## Ta5 Te2, 2D form
HSE06 hybrid DFT results
workfunction: 3.76 eV

## Pt4 S3 Se5, 2D form
HSE12s results
calculated widest band gap in the vicinity of the Fermi level: 2.091 eV
calculated HOMO-LUMO gap: 2.091 eV

## Ga7 Li1 Nb10 (Cm, no. 8), far pair
DFT (PBEsol) results
remark: doubtful: the cells may differ in a second way, such as a distortion that only some of them made, so their differences needn't come from the stated change
pair association energy (negative favors association): -0.970 eV

## Au1 Bi1 Se3 Sr1 (P2₁/m, no. 11), neutral strontium-on-bismuth antisite (Sr_Bi), 24-atom cell, from the pure elements
HSE06 hybrid DFT results
remark: doubtful: it includes the strain energy of another functional's geometry
E_form: -3.00 eV

## Al4 Co2 Ta1 Ti1 (Pmm2, no. 25), neutral titanium vacancy (V_Ti), 32-atom cell, from the pure elements
HSE06 hybrid DFT results
remark: doubtful: it includes the strain energy of another functional's geometry
E_form: 3.85 eV

## Ag1 In2 Mn1 S2 Se2 (Fmm2, no. 42)
MACE-MPA-0 (machine-learned potential) results
mean atomic volume: 26.9 A^3/atom

## La1 Ni1 P2 V1 (I-4m2, no. 119)
HSE06 hybrid DFT results
DOS within ~0.4 eV of E_F: 0.205 states/eV per atom
spin polarisation near the Fermi level: 67.07 %
maximum atom-resolved spin moment: 1.832 μB

## Ba2 Ge1 O2 S2 (P2₁/m, no. 11), (010) facet, 6.1 Å film
DFT (PBEsol) results
surface formation energy: 0.34 J/m2